Simulation summary

When a neutral calcium self-interstitial in Ca3 N1 Tl1 (Pm-3m) (relative to the pure elements, supercell of 40 atoms) is calculated with LDA (remark: doubtful: it includes the strain energy of another functional's geometry), the formation energy is 1.57 eV.
When the neutral nitrogen vacancy (site 1 of 4) in Al3 Ga1 In2 N6 (R3) (relative to the pure elements, supercell of 48 atoms) is calculated with HSE06 (remark: doubtful: it includes the strain energy of another functional's geometry), the formation energy is 4.47 eV.
When neutral antisite iridium on the iron sublattice (next to 4 Fe and 4 Ir) in Fe2 Ir1 Ti1 (F-43m) (relative to the pure elements, supercell of 32 atoms) is calculated with r2SCAN (remark: doubtful: it includes the strain energy of another functional's geometry), the formation energy is 0.77 eV.
We ran SG4 on the neutral sulfur vacancy (site 1 of 4) in S8 Sn3 Ta1 (P-3m1) (relative to the pure elements, supercell of 36 atoms) (remark: doubtful: it includes the strain energy of another functional's geometry) and found that its formation energy is 2.30 eV.
We ran PBEsol on a neutral C interstitial in Ti4SnTe8 (R-3m) (26-atom cell, from the pure elements) and found that its formation energy is 1.35 eV.
When a neutral Al vacancy (9-fold site) in CoAl5 (I4/mcm) (24-atom cell, Al-rich) is calculated with AM05 (remark: doubtful: it includes the strain energy of another functional's geometry), the formation energy is 1.45 eV.
When neutral hydrogen in an interstitial position in As3 Ga5 N1 P1 (Cm) (relative to the pure elements, supercell of 30 atoms) is calculated with PET-OMat-S (machine-learned potential), the formation energy is -0.60 eV.
When a neutral Li-on-La antisite in LiLaC2O6 (C2/c) (40-atom cell, from the pure elements) is calculated with PBEsol, the formation energy is 9.02 eV.
When the neutral scandium vacancy in N1 Sc1 Zr3 (Pm-3m) (relative to the pure elements, supercell of 35 atoms) is calculated with PBEsol, the formation energy is 2.43 eV.
When neutral antisite lead on the selenium sublattice (next to 2 Cd, 1 Pb and 3 Sn) in Cd1 Pb1 Se4 Sn2 (P-1) (relative to the pure elements, supercell of 32 atoms) is calculated with PET-MAD-S 1.6 (machine-learned potential), the formation energy is 2.17 eV.
We ran r2SCAN+rVV10 on neutral antisite gallium on the indium sublattice (site 2 of 2) in Ga2 In3 N8 Sc3 (C2/m) (relative to the pure elements, supercell of 48 atoms) (remark: doubtful: it includes the strain energy of another functional's geometry) and found that its formation energy is -0.30 eV.
When a neutral Cl vacancy (site 1 of 2) in KCaCl3 (Cmcm) (30-atom cell, from the pure elements) is calculated with SevenNet-l3i5 (machine-learned potential), the formation energy is 2.75 eV.
When neutral antisite cadmium on the mercury sublattice (site 4 of 6) in Cd1 Hg6 Te7 (P1) (relative to the pure elements, supercell of 28 atoms) is calculated with HSE06 (remark: doubtful: it includes the strain energy of another functional's geometry), the formation energy is -0.64 eV.
We ran r2SCAN on the neutral platinum vacancy (site 1 of 3) in Ga3 Pt4 Sb1 Sr2 (P-4m2) (relative to the pure elements, supercell of 30 atoms) and found that its formation energy is 1.30 eV.
We ran PET-OMAD-S (machine-learned potential) on the neutral yttrium vacancy (12-fold site) in Ga8 Ru3 Y3 (C2/m) (relative to the pure elements, supercell of 28 atoms) and found that its formation energy is 4.04 eV.
We ran r2SCAN+D3(BJ) on a neutral Sn vacancy (next to 6 Se) in Ti2Sn2SSe7 (P1) (36-atom cell, from the pure elements) (remark: doubtful: it includes the strain energy of another functional's geometry) and found that its formation energy is 2.62 eV.
When the neutral cadmium vacancy (site 1 of 6) in Cd3 S4 Zn1 (P3m1) (relative to the pure elements, supercell of 48 atoms) is calculated with r2SCAN, the formation energy is 4.48 eV.
When the neutral nickel vacancy (site 1 of 4) in Al6 Cu1 Ni4 Rh1 (Amm2) (relative to the pure elements, supercell of 24 atoms) is calculated with PBEsol, the formation energy is 1.34 eV.
When the neutral magnesium vacancy (site 2 of 5) in Co1 Mg13 (C2/m) (28-atom supercell, Mg-rich conditions) is calculated with PET-OMat-S (machine-learned potential), the formation energy is 0.79 eV.
When a neutral Ba interstitial in BaLaTe2 (R3m) (28-atom cell, from the pure elements) is calculated with PBEsol, the formation energy is 1.69 eV.
When neutral argon in an interstitial position in Ca5 H1 P3 (P6_3/mcm) (relative to the pure elements, supercell of 36 atoms) is calculated with r2SCAN+rVV10, the formation energy is 3.70 eV.
We ran rVV10 on neutral oxygen in an interstitial position in As2 Ge3 P1 (C2/m) (relative to the pure elements, supercell of 36 atoms) and found that its formation energy is -2.07 eV.
When a neutral Al-on-Rh antisite in RhCu2Al4 (Cmmm) (42-atom cell, from the pure elements) is calculated with PBEsol (remark: doubtful), the formation energy is 2.99 eV.
We ran BEEF-vdW on the neutral gallium vacancy (next to 1 Ga, 2 S and 1 Se) in Ga2 In2 S1 Se3 (Pm) (relative to the pure elements, supercell of 32 atoms) (remark: doubtful: it includes the strain energy of another functional's geometry) and found that its formation energy is 2.49 eV.